| Crystal | Theory | Remark | Result |
|---|---|---|---|
| film of ScAl3N4(010) [Cm] [wurtzite (11-20)] on disilicon dinitride oxide (100) [Cmc2_1] | r2SCAN+rVV10 | - | minimum interfacial distance 1.71 angstrom |
| YCu2 on 4H-SiC(0001) | r2SCAN | - | energy per unit interface area 1.23 J m⁻² |
| PtSSe on PtTeSe | r2SCAN+rVV10 | - | binding energy between the layers 15.29 meV/Å²; d_int 3.385 angstrom; interface dipole potential step -0.119 eV |
| a-Al2O3–Mn3Ta interface | r2SCAN | a learned potential made the glass; this method failed a lab check: effective work function on HfO₂ | effective work function 3.847 eV |
| gallium nitride with an a-Zr0.8Ti0.2O2 overlayer | r2SCAN with hybrid band edges | a learned potential made the glass | hole tunneling barrier 1.035 eV |
| film of iridium(110) [Fm-3m] on indium monosulfide (100) [Pnnm] | r2SCAN+rVV10 | - | minimum interfacial distance 2.23 angstrom; interfacial dipole energy -0.64 eV |
| film of niobium(110) [Im-3m] on tungsten(110) [Pm-3n] | r2SCAN+rVV10 | - | ideal work of separation (W_sep) 5.41 J m⁻²; minimum interfacial distance 2.59 angstrom; contact potential V_c 0.49 eV |
| Im-3m Fe(111) on Fm-3m BaTe(100) | r2SCAN+rVV10 | this method failed a lab check: work of separation | ideal work of separation (W_sep) 1.07 J m⁻² |